With PET-MAD-S 1.6 (machine-learned potential), we obtain for NaIn3P2Te2 [P-4m2] an average volume per atom of 31.2 A^3/atom.